First-principles data

DFT (LDA) run on Ga2AlInP4 (Pmm2, No. 25) finished: mixing energy relative to InGa3P4 and InAl3P4 in the Pmm2 structure = 2.688 meV atom⁻¹